crystal, symmetry, case, theory, remark, result
MoWTaP₃, "P3m1, No. 156", "+4.5% strain along [0001], no Poisson relaxation", LDA, -, avg. NN distance rNN 2.489 Å; minimum distance from W to its nearest neighbors 2.473 Å; distance from W to its farthest first-shell neighbor 2.484 Å
Cr₃Te₄, -, atomically thin sheet, PBEsol, -, avg. NN distance rNN 2.715 Å; vertical distance between the top and bottom atoms 9.841 Å; unit-cell parameter a 3.843 Å; mean first-shell distance at the Te site 2.761 Å
Ti₂Ta₃C₅, "C2/m, No. 12", -, PBE, -, unit-cell parameter a 9.881 Å; b-axis length 4.437 Å; c lattice constant 6.988 Å; crystallographic density Dx 10.70 g/cm3; avg. NN distance rNN 2.190 Å; conventional-cell β 135.0 deg
Zn₂MgO₃, "P3m1, No. 156", -, PBE, -, volume 12.3 A^3/atom
TiSiO₄, "F4̄3m, No. 216", -, rigid-ion Morse (force field), -, bulk modulus B 109 GPa
GaGe, "P6₃/mmc, No. 194", -, r2SCAN, -, volume 19.4 A^3/atom
Li2IrCd, F-43m, -, PBEsol, -, avg. NN distance rNN 2.696 Å; unit-cell parameter a 6.227 Å; mean distance between the cadmium site and the 8 closest atoms 2.696 Å
α-PbO, "P4/nmm, No. 129", -, PBE+D3(BJ), without LO-TO splitting, highest phonon wavenumber at q = 0 (without LO–TO splitting) 399 cm^-1